Ga2Ca2SrSi2 (#71), N interstitial by r2SCAN => total magnetic moment of the cell with one extra N atom relative to the pristine cell 0.00 Bohr magnetons